First-principles data

At the mBEEF level, Cu2AlBSe4 (space group I-4) shows a harmonic average of the effective mass of holes over crystal directions of 0.585 mₑ. According to MS1, AsBr4Cd4Sb3 (space group Cm, no. 8) has a harmonic average of the effective mass of holes over crystal directions of 1.270 mₑ.